First-principles data

| Crystal | Space group | System | Method | Remark | Result |
|---|---|---|---|---|---|
| Pt2Ge | P63/mmc | - | revPBE | doubtful: it includes the strain energy of another functional's geometry | energy of formation -0.22 eV/atom |
| Au2HgSiTe4 | I-42m, No. 121 | - | PBEsol | - | bulk modulus 55 GPa |
| HfZrMo4 | F-43m, No. 216 | at 10 GPa | r2SCAN+D3(BJ)-ATM+SOC | - | volume 17.2 Å³/atom |
| MnFeNi6 | P4/mmm | +1% uniaxial strain along [001] | MEAM (force field) | - | volume 11.3 Å³/atom |